transition-state theory on HSE06-D3(BJ)//r2SCAN+rVV10 gives the reaction C8H11O3Si* + H* → C8H12O3Si at a full inhibitor layer of trimethoxy(phenyl)silane (bound by SiPh(OMe)3 + H* → SiC8H11O2* + CH4O; 2.1 per nm²) on amorphous SiO2 surface bearing 4.1 OH groups per nm² (1.45 nm² cell) (remark: r2SCAN+rVV10 missed its lab check on layers' densities and losses; one patch of a glass that a learned potential made; the reference surface relaxed to a lower form; the slab has a lower form; with estimated vibrations) a log10 of the net rate per site in s⁻¹ at 150 °C, ignoring competing reactions of -14.4, a log10 of the net rate per site in s⁻¹ at 250 °C, ignoring competing reactions of -8.0, a log10 of the net rate per site in s⁻¹ at 350 °C, ignoring competing reactions of -3.6 and a log10 of the net rate per site in s⁻¹ at 450 °C, ignoring competing reactions of -0.5.
HSE06 ΔSCF on r2SCAN+rVV10 geometries predicts that an N atom (bonded to 2 C and Hf) of intact adsorbed Hf(NMe2)4 on amorphous InGaZnO4 bearing 6.9 OH groups per square nanometer (coverage 0.86 per nm²) (remark: not checked against measurements; one small patch, and a learned potential made the glass; the surface is metastable, as it has a lower form) has a N 1s BE shift from N attached to 2 C and one Hf in TDMAHf vapor of -0.61 eV.